We ran N12 on the (100) surface of TlFeSe2 (space group C2/m) (10.3 Å film) (remark: not the ground state; doubtful) and found that its N(E) within ~0.2 eV of E_F is 0.788 states/eV per atom.
When a (11-20) film of Hf4InC2Sb (about 8 Å thick (on the ordered crystal's own axes)) is calculated with PBEsol, the N(E) within ~0.2 eV of E_F is 0.538 states/eV per atom.
We ran mBEEF on the (100) surface of AgKF5 (space group C2/m) (4.2 Å film) and found that its N(E) within ~0.2 eV of E_F is 0.070 states/eV per atom.
When the (0001) surface of In2ZnIr (space group P63/mmc) (8.6 Å film) is calculated with r²SCAN, the N(E) within ~0.2 eV of E_F is 0.455 states/eV per atom.
We ran WC on Ni4Pt4Fe (space group I4/mmm) and found that its N(E) within ~0.2 eV of E_F is 0.930 states/eV per atom, its spin polarization around the Fermi energy is -35.10 % and its maximum atom-resolved spin moment is 2.989 Bohr magnetons.
When the (101) surface of Zn2CuY3 (space group P4/mmm) (6.6 Å film) is calculated with SG4, the N(E) within ~0.2 eV of E_F is 1.132 states/eV per atom.
When the (11-20) surface of Mo4C3 (space group R3m) (4.5 Å film) is calculated with HSE12, the N(E) within ~0.2 eV of E_F is 0.225 states/eV per atom.
We ran r2SCAN+SOC on the (110) surface of In3AuTi4 (space group P4/mmm) (10.4 Å film) and found that its N(E) within ~0.2 eV of E_F is 1.069 states/eV per atom.
We ran r2SCAN+SOC on the (110) surface of Pt3Rh2 (space group I4/mmm) (5.8 Å film) and found that its N(E) within ~0.2 eV of E_F is 1.601 states/eV per atom.
We ran SCAN+rVV10 on the (100) surface of InPd7Sb2As2 (space group C2/m) (8.1 Å film) and found that its N(E) within ~0.2 eV of E_F is 0.362 states/eV per atom.
When the (10-10) surface of Cu3Pt3Ti2 (space group R32) (4.0 Å film) is calculated with PBEsol, the N(E) within ~0.2 eV of E_F is 0.677 states/eV per atom.
We ran r²SCAN on the (100) surface of InPd4Pt2 (space group C2/m) (8.6 Å film) and found that its N(E) within ~0.2 eV of E_F is 1.137 states/eV per atom.
When the (101) surface of AuTa (space group P4/mmm) (11.8 Å film) is calculated with HSE06, the N(E) within ~0.2 eV of E_F is 0.536 states/eV per atom.
We ran r2SCAN+rVV10 on the (110) surface of GaNiRuMg (space group F-43m) (8.4 Å film) (remark: doubtful) and found that its N(E) within ~0.2 eV of E_F is 0.716 states/eV per atom.
When the (10-10) surface of Nb2Co3Sn (space group P63/mmc) (4.3 Å film) is calculated with PBEsol+SOC, the N(E) within ~0.2 eV of E_F is 1.631 states/eV per atom, the maximum atom-resolved spin moment is 1.001 Bohr magnetons and the largest single-atom μ_orb (magnitude) is 0.081 Bohr magnetons.
When Ag2Cu7 (space group Immm) is calculated with GAM, the N(E) within ~0.2 eV of E_F is 0.263 states/eV per atom.
We ran PBEsol on the (110) surface of AuMgSr2 (space group P4/mmm) (8.1 Å film) (remark: doubtful) and found that its N(E) within ~0.2 eV of E_F is 0.909 states/eV per atom.
When the (11-20) surface of Ti2N (space group P-31m) (10.2 Å film) is calculated with HSE06, the N(E) within ~0.2 eV of E_F is 0.528 states/eV per atom.
We ran PBEsol on Ni3In (space group Pm-3m) and found that its N(E) within ~0.2 eV of E_F is 1.035 states/eV per atom, its average Fermi velocity is 2.305 10⁵ m/s, its spin polarization around the Fermi energy is -46.23 % and its maximum atom-resolved spin moment is 0.247 Bohr magnetons.
When SnRh (space group P63/mmc) is calculated with OFR2, the N(E) within ~0.2 eV of E_F is 0.381 states/eV per atom and the average Fermi velocity is 7.832 10⁵ m/s.
We ran LDA on a (001) thin film of AlNi2Pt6 (about 8 Å thick (on the ordered crystal's own axes), with Rh for the outermost Pt) and found that its N(E) within ~0.2 eV of E_F is 1.717 states/eV per atom.
We ran r²SCAN on the (001) surface of VHf2C3 (space group I4/mmm) (13.3 Å film) and found that its N(E) within ~0.2 eV of E_F is 0.291 states/eV per atom.
We ran HSE06 on the (010) surface of Y6C2NTe3 (space group C2/m) (5.6 Å film) and found that its N(E) within ~0.2 eV of E_F is 0.392 states/eV per atom.
When the (110) surface of Au5Zn2Al2 (space group C2/m) (8.2 Å film) is calculated with HSE06, the N(E) within ~0.2 eV of E_F is 0.253 states/eV per atom.